Calculated properties

[r2SCAN+rVV10] Ni5O8 (space group C2/m, #12), (100) face, 4.5 Å thick (remark: not the ground state): surface energy = 0.96 J/m2